We ran HSE06 on neutral H_i in Sr2PtPd3 in R-3m, No. 166 (24-atom cell) and found that its DOS within ~0.4 eV of EF is 0.312 states/eV per atom.
When SrAuP in I-4m2, No. 119 is calculated with r2SCAN, the DOS within ~0.4 eV of EF is 0.177 states/eV per atom.
We ran r²SCAN+SOC on BaMgZn2Ga2 in P-3m1, No. 164 and found that its DOS within ~0.4 eV of EF is 0.410 states/eV per atom.
We ran OFR2 on neutral H_i in Ti6ZnSn in Pm-3, No. 200 (32-atom cell) and found that its DOS within ~0.4 eV of EF is 1.305 states/eV per atom.
When La2Pd2Pb in P4/mbm, No. 127 is calculated with rev-vdW-DF2, the DOS within ~0.4 eV of EF is 0.611 states/eV per atom.
When P substituting for Cu in Ba2CuO3 in Immm (20% P) is calculated with PBEsol (remark: doubtful: the average over energy may be far from the value at the Fermi level itself, and can even change the other way), the DOS within ~0.4 eV of EF is 0.134 states/eV per atom.
When α-TiAu is calculated with AM05, the DOS within ~0.4 eV of EF is 0.607 states/eV per atom.
When neutral Co_Pt in Fe2Co2PtNi in P3m1, No. 156 (36-atom cell) is calculated with HSE06, the DOS within ~0.4 eV of EF is 0.347 states/eV per atom, the DOS spin polarization near EF is -31.89 %, the net μ_spin per cell is 70.47 μ_B and the maximum local spin moment is 3.411 μ_B.
When neutral Va_Ag in Mg2Au9Ag in P4/mmm, No. 123 (48-atom cell) is calculated with r²SCAN+SOC, the DOS within ~0.4 eV of EF is 0.297 states/eV per atom.
We ran PBEsol on Zn substituting for Cu (3-fold site) in TiCu3O4 in Cm (1 in 9) (remark: doubtful: the average over energy may be far from the value at the Fermi level itself, and can even change the other way) and found that its DOS within ~0.4 eV of EF is 0.382 states/eV per atom.
We ran r²SCAN+rVV10 on Bi3Se3O in P63/m, No. 176 (remark: doubtful) and found that its DOS within ~0.4 eV of EF is 0.290 states/eV per atom.
We ran HSE06 on Fe_Ru in YRuGa5 in P4/mmm, No. 123 (1 in 4) and found that its DOS within ~0.4 eV of EF is 0.297 states/eV per atom.